Computed values

r²SCAN with HSE06 band edges gives Pt on Be's site in wurtzite BeO [P63mc] (remark: a further charge may be stable; the carriers may be the host's own; a charge may not be stable) a highest stable charge state of 3 e.
DD-RSH-CAM predicts that a K interstitial defect (K$_{\mathrm{i}}$) in argutite (germanium(IV) oxide) (remark: a lower state may be missing; this method missed its lab check) has a highest stable charge state of 1 e and a lowest thermodynamically stable charge state of 0.00 e.
HSE06 hybrid DFT predicts that Co substituting for Mg (Co$_{\mathrm{Mg}}$) in Mg$_3$CdTe$_4$ (magnesium cadmium telluride) [P-43m, #215] (an ordered alloy) (remark: this method missed its lab check) has a highest stable charge state of 0.00 e and a lowest thermodynamically stable charge state of -1 e.
HSE06 hybrid DFT gives I on Sb's site in Al8SbAs7 [F-43m] (an ordered alloy) (remark: a further charge may be stable) a highest stable charge state of 2 e and a lowest thermodynamically stable charge state of 0.00 e.
HSE06 hybrid DFT predicts that Gd on Sc's site in ScAl7N8 [Cm] (an ordered alloy) has a highest stable charge state of 1 e and a lowest thermodynamically stable charge state of 0.00 e.
HSE06 hybrid DFT gives Sb on Al's site in GaAl3P4 [P-43m] (an ordered alloy) a highest stable charge state of 2 e and a lowest thermodynamically stable charge state of 0.00 e.
HSE06 hybrid DFT gives a P interstitial defect (P$_{\mathrm{i}}$) in silicon carbodiimide nitride (Si$_2$CN$_4$) [Aea2, #41] (remark: a lower state may be missing; a further charge may be stable; this method missed its lab check) a highest stable charge state of 3 e.
r²SCAN with HSE06 band edges gives B substituting for O (B$_{\mathrm{O}}$) in cubic ceric oxide (remark: a further charge may be stable) a highest stable charge state of 5 e and a lowest thermodynamically stable charge state of 4 e.